compound & space group & method & silver 4d occupation number per atom & occupied Ag 4d band centre relative to the VBM [eV] & chromium 3d occupation number per atom & occupied Cr 3d band centre relative to the VBM [eV] & selenium 4p occupation number per atom & occupied Se 4p band centre relative to the VBM [eV] \\
\hline
AgCrSe₂ (silver chromium selenide) & R3m, #160 & DFT-r2SCAN & 9.8 & -3.82 & 4.7 & -2.30 & 4.7 & -3.15 \\